Nb4Ni4Si7 (I4/mmm): theory against experiment

Lattice constant c. Calculations give 5.019 Å with DFT-PBE. In the lab it is 4.988 Å (Co4Zr4Ge7 type).

Lattice constant a. Calculations give 12.64 Å with DFT-PBE. Measurements give 12.571 Å (Co4Zr4Ge7 type).